First-principles data

With r2SCAN+rVV10, we obtain for trigonal CSTa2Te (space group P3m1, no. 156) a bulk modulus K of 75 GPa.